amorphous InGaZnO4 (cooled at 3 K/ps), O atom (bonded to 1 In and 2 Ga at 1.81 to 2.06 Å), defect-free, quenched sample 2 by LAK on r²SCAN geometries (remark: such values missed their lab check; a learned potential made the glass) -> oxygen-17 quadrupolar coupling C_Q 4.50 MHz